r2SCAN meta-GGA run on YOBr (space group No. 12) finished: formation energy = -3.17 eV per atom
r2SCAN meta-GGA run on Mo2FeAl3 intermetallic (space group No. 166) finished: formation energy = -0.21 eV per atom
r2SCAN meta-GGA run on Pt3Si (space group Pnma) finished: formation energy = -0.53 eV per atom [measured: Pt3Si (phase not stated): formation enthalpy = -210.9 kJ/mol]
HSEsol run on CaSiAs2 (space group No. 122) finished: formation energy = -0.67 eV per atom
r²SCAN+rVV10 run on Bi3SbSe6 (space group No. 11) finished: formation energy = -0.38 eV per atom
HSE06 hybrid DFT run on Be3WN4 (beryllium tungsten nitride) (space group No. 31) finished: formation energy = -0.85 eV per atom
r2SCAN meta-GGA run on 2H-VS2 (space group P63/mmc) finished: formation energy = -1.03 eV per atom
DFT (PBEsol) run on ZrV17B36 (zirconium vanadium boride) (space group No. 191) finished: formation energy = -0.80 eV per atom
HSE06 hybrid DFT run on La2Zn2SbAsO2 (space group No. 10) finished: formation energy = -1.88 eV per atom
r2SCAN meta-GGA run on Bi2Si2O7 (space group No. 41) finished: formation energy = -2.25 eV per atom
r2SCAN meta-GGA run on Pd6Ga2B (palladium gallium boride) (space group No. 14) finished: formation energy = -0.49 eV per atom
r2SCAN meta-GGA run on KSiON (space group No. 19) finished: formation energy = -1.82 eV per atom